* PbNb2CCl2 (P-3m1, no. 164): r²SCAN+rVV10 net magnetic moment 0.0 μB/atom
* Pa2O3N (P-4m2): DFT-PBE largest atomic moment 0.35 μB, magnetisation 0.14 T, size of the spin polarisation at Fermi level 53 %, lead of parallel spins over the best other order 9 meV per magnetic atom
* NiTh2N3 (Immm, no. 71): DFT-r2SCAN (remark: the magnetic order is undecided) largest atomic moment 0.48 μB, magnetisation 0.00 T, size of the spin polarisation at Fermi level 0.0 %, lead of parallel spins over the best other order -1 meV per magnetic atom
* La2GeF2 (P-3m1, no. 164): DFT-r2SCAN electronic permittivity by r2SCAN 9.82
* Ta2V3Ga (R-3m, no. 166): r²SCAN, from the Fermi surface mean plasma frequency 3.80 eV
* Li3NbS4 (I-42m, no. 121): DFT-HSE06 theoretical band gap 3.4 eV
* ThIr3 (Pm-3m, no. 221): DFT-r2SCAN resistivity at 300 K of a square wire 8 nm wide in r2SCAN 17.2 μΩ cm
* Tc3O8F5 (P-1, no. 2): r²SCAN+rVV10 volume 13 Å³/atom